Calculated properties

Q: What does DFT (r2SCAN) give for a dilute Rh dopant in AlB2-type ScB2 (remark: it replaces Sc)?
A: The heat of solution at saturation is 0.85 eV and the change of volume is -6.9 Å³ per solute atom.

Task: estimate the r2SCAN+rVV10 with HSE06 band edges result for PdN2O6 (P21/c) (remark: only lower bounds).
Answer: p type limit above valence band -1.11 eV